Simulation summary

Formula; System; Functional; Remark; Relaxation energy (charge 0, from the geometry of charge -1) [eV]
bixbyite In2O3; missing In atom adjacent to substitutional Mg on the In site, In sites: CN = 6 to O, d_avg = 2.18 Å, and CN = 6 to O, d_avg = 2.19 Å, M = 2 μB (q = 0), 1 μB (q = -1); HSE06; such values missed their lab check; 1.29